DFT results

According to DFT-LDA, CaTiO3 perovskite ((001) film at +3% biaxial strain, space group Pmn21, pseudocubic axes a ≤ b, single domain at 0 K and fixed strain) (remark: the same calculation in r2SCAN+rVV10 missed its lab check; the cell is polar, so this may be a frozen ferroelectric's response; r2SCAN+rVV10 overestimates undoped CaTiO3's permittivity) has a permittivity between fields of ±1 MV/cm (normal to the film) of 53.8, a polarization induced by 1 MV/cm (normal to the film) of 4.68 μC/cm² and an energy density stored at 1 MV/cm (normal to the film) of 2.33 J/cm³. At the DFT-LDA level, Ruddlesden-Popper Sr2TiO4 with 1 Sr replaced by Pb per 4 formula units (stress-free, space group Cm, the ideal Ruddlesden-Popper cell's axes a ≤ b, single domain at 0 K and fixed strain) (remark: the same calculation in r2SCAN+rVV10 missed its lab check; the cell is polar, so this may be a frozen ferroelectric's response) shows a permittivity between fields of ±1 MV/cm (along a) of 76.8, a polarization induced by 1 MV/cm (along a) of 6.71 μC/cm² and an energy density stored at 1 MV/cm (along a) of 3.30 J/cm³. According to r2SCAN+rVV10 with PBEsol's Born charges and ε∞, SrSnO3 perovskite ((001)-oriented film under +2% biaxial strain, Pnma phase, pseudocubic axes with a ≤ b, single domain, constant strain, T = 0 K) (remark: not checked against measurements) has a permittivity between fields of ±1 MV/cm (normal to the film) of 15.7, a polarization induced by 1 MV/cm (normal to the film) of 1.31 μC/cm² and an energy density stored at 1 MV/cm (normal to the film) of 0.66 J/cm³. At the DFT-LDA level, rutile TiO2 ((101) film strained 50% of the way to the lattice of WO2, space group P1, the ideal rutile cell's axes, single domain at 0 K and fixed strain) (remark: the same calculation in r2SCAN+rVV10 missed its lab check; undoped rutile TiO2 comes out much too soft) shows a permittivity between fields of ±1 MV/cm (normal to the film) of 337, a polarization induced by 1 MV/cm (normal to the film, in the stiffer sense) of 29.33 μC/cm² and an energy density stored at 1 MV/cm (normal to the film, in the stiffer sense) of 11.84 J/cm³.